Calculated properties

Crystal, Symmetry, Case, Functional, min. optical phonon freq. at Γ (imag. as negative) [cm⁻¹]
InGa3P3As, Amm2, +1% uniaxial strain along [001], MACE-MPA-0+D3(BJ) (machine-learned potential), 62.69
Al₄CoRu₂, R-3m, "ε_[11-20] = -1%, uniaxial", PBEsol, 105.9